First-principles data

We ran r2SCAN+rVV10 on initially bare bixbyite Y2O3(111), after adsorbing 9.3 HCl per nm² (1.94 nm² cell) (remark: a rebuilt layer, which a real surface needn't reach) and found that its vacuum-referenced VBM of the slab's upper half is -7.76 eV and its vacuum-referenced CBM projected on the upper half of the slab is -3.23 eV.